Computed values

formula  theory  remark  E<sub>ads</sub> (vs. isolated atom, negative = bound) [eV]
a single Ir adatom on Cu(100) under 3% of biaxial tension  GGA-PBEsol  the same calculation in r2SCAN+rVV10 missed its lab check on metal adatoms  -5.873